We ran r²SCAN on r²SCAN+rVV10 geometries on 2H-MoSe₂:As (P63/mmc, [As] = 5.0×10²⁰ cm⁻³, 1.56% of Se sites) (layered bulk, neutral dopants in a periodic supercell, undoped r2SCAN+rVV10 lattice parameters, without SOC) (remark: not checked against measurements) and found that its energy of the conduction valley at 0.25 of the way from K to H relative to the band edge (undoped host) is 0.179 eV, its change on doping in the energy of the conduction valley at 0.25 of the way from K to H relative to the band edge is -0.004 eV, its depth of the valence valley at K below the valence band edge (undoped host) is 0.323 eV and its change on doping in the depth of the valence valley at K below the valence band edge is -0.028 eV. We ran rev-vdW-DF2 on OH(ads) on δ-Ni₂Si(100), Ni termination, axes chosen so that b < a < c (simulation cell of 1.05 nm² in the surface plane) (remark: the surface itself rearranges) and found that its work function of the adsorbate-covered surface at 7.6 per nm² is 4.34 eV, its average Bader charge per adsorbate at a coverage of 7.6 nm⁻² is -0.73 e, its work function of the adsorbate-covered surface at 9.6 per nm² is 4.45 eV, its average Bader charge per adsorbate at a coverage of 9.6 nm⁻² is -0.69 e, its work function of the adsorbate-covered surface at 11.5 per nm² is 4.46 eV and its average Bader charge per adsorbate at a coverage of 11.5 nm⁻² is -0.70 e. When the second intermediate in the aqueous cleavage of the Si-H bond of Si(OSiH3)3-H (a cluster model of silicon's native oxide) by OH⁻ (3 further explicit waters, etchant at 1 mol/L, associative path; at this point: with the bond broken and a new group on the center) is calculated with B3LYP-D4/C-PCM, the Si–H(leaving group) distance is 4.370 Å. We ran HSE06 on monoclinic (P21/c) ZrO2 with Sm on 12.5% of the cation sites and compensating vacancies on 3.12% of the O sites (stress-free, one quasi-random Zr28Sm4O62 cell) (remark: not checked against measurements; 4f levels left out) and found that its theoretical band gap Eg (counting any defect levels) is 5.17 eV. When an M-phase (P21/c) Hf₀.₅Zr₀.₅O₂ (1̄11) film with 5 layers of metal ions and vacuum on both sides (3 NH₃ adsorbed on each side of the slab per 44 Å² cell, alternating Hf and Zr cation planes) is calculated with r²SCAN+rVV10 (remark: not checked against measurements; sensitive to the arrangement of H), the relative change in interlayer spacing from the bulk value for cation layers 1 and 2 (layer 1 at the face with the higher vacuum level) is 0.3 %, the relative change in interlayer spacing from the bulk value for cation layers 2 and 3 (layer 1 at the face with the higher vacuum level) is 0.4 %, the relative change in interlayer spacing from the bulk value for cation layers 3 and 4 (layer 1 at the face with the higher vacuum level) is 0.4 % and the relative change in interlayer spacing from the bulk value for cation layers 4 and 5 (layer 1 at the face with the higher vacuum level) is 0.3 %. When interstitial Mg in zinc-blende Ge₀.₅Si₀.₅ in F4̄3m, #216 (modeled as ordered, q = +2 defects at 1E20/cm³, no phonon scattering by electrons or holes) is calculated with r²SCAN + T-matrix and Boltzmann transport (remark: this method missed its lab check on dopants that give free carriers; the real, disordered material conducts heat much less well), the κL reduction at 300 K is 33 % and the increase in inverse thermal conductivity at 300 K is 3.8 m K/kW. We ran optB88-vdW//rev-vdW-DF2 on the reaction CCC* → C2* + C* on Al-terminated θ-CuAl2(001) (remark: the same calculation in rev-vdW-DF2 missed its lab check; the surface itself rearranges; a much lower path may exist) and found that its forward activation barrier from the adsorbed reactant is 1.43 eV. We ran LAK on r²SCAN geometries on a hydroxyl's H at interstitial H (charge -1; with two electrons trapped on metals) in In-Zn-O in the amorphous phase (In:Zn at. ratio 5:1) (remark: such values missed their lab check, which had only other elements; a learned potential made the glass; most sites may ionize in a larger cell; most sites include a lasting rearrangement of the glass; most sites are probably less stable than at charge +1) and found that its absolute ²H quadrupole coupling constant C_Q, averaged over 8 sites is 0.193 MHz, its magnitude of the ²H NQCC C_Q, lowest of 8 sites is 0.106 MHz, its max. absolute ²H QCC (C_Q, 8 sites) is 0.280 MHz and its ²H C_Q magnitude std. dev. (1σ, 8 sites) is 0.059 MHz. We ran RPBE-D3//r²SCAN+rVV10 on AlMe2Cl adsorbed on fluorinated wurtzite ZnO(10-10), with 11.9 F per nm² (coverage 0.75 per nm², reacted: split into AlC2H6 (on F, O and Zn) and Cl (on Zn), 1 Al-Cl bond opened) (remark: not checked against measurements; counts from the monomer, though the vapour can be largely dimers; the surface is metastable, as it has a lower form; other products may be lower) and found that its E_ads for reactive adsorption from the gas phase (negative if exothermic) is -1.38 eV. We ran r2SCAN on polar orthorhombic (Pca21) ZrO₂ with Ga on 6.25% of the cation sites and Nb on 6.25% of the cation sites (fully relaxed, one Zr₂₈Ga₂Nb₂O₆₄ special quasirandom structure (SQS), single-domain, x_1 along the long axis and x_3 along P, with P referenced to fluorite) (remark: not checked against measurements) and found that its C44 is 77 GPa, its C55 is 66 GPa and its C66 is 103 GPa. When atomic O_ads on the (111) face of Cu in Fm3̄m, #225 (fcc-hollow adsorption of O midway between close-packed steps (type B, triangular microfacet), 3-fold coordinated by terrace Cu, O–O spacing 7.6 Å in the step direction, unreconstructed vicinal (332) with 11.7 Å terraces) is calculated with PBEsol (remark: converged only to about 0.04 eV), the WF shift vs. the pristine surface is 0.23 eV. We ran ωB97M-V without VV10//ωB97X-D3(BJ) on gaseous VO(OMe)3 (name: trimethoxooxovanadium) and found that its permanent electric dipole moment is 0.75 D.